Computed values

rhombohedral Sc$_{3}$IrO in R$\bar{3}$c, rhombohedral, (10$\bar{1}$0) facet, t$_{film}$ = 7.0 Å by r²SCAN+D3(BJ)-ATM => DOS within ~0.2 eV of E$_{F}$ 0.684 states/eV per atom
tetragonal La$_{5}$PtZn$_{4}$ in P4/mmm, tetragonal by r²SCAN+SOC (remark: doubtful: it includes the strain energy of another functional's geometry) => formation energy per atom -0.49 eV/atom
orthorhombic calcium orthostannate in Pbam, orthorhombic, substitutional gadolinium on the calcium site, substituted fraction x = 1/8 by HSE (remark: doubtful) => net spin magnetic moment per cell 6.75 μB, maximum atom-resolved spin moment 6.848 μB
triclinic Ca$_{7}$Mg$_{2}$SN$_{5}$ in P1, triclinic, small pair separation by HSE => a-axis lattice constant 7.643 Å, lattice constant b 8.187 Å, lattice parameter c 9.817 Å, shortest S···S pair distance d$_{min}$ 3.623 Å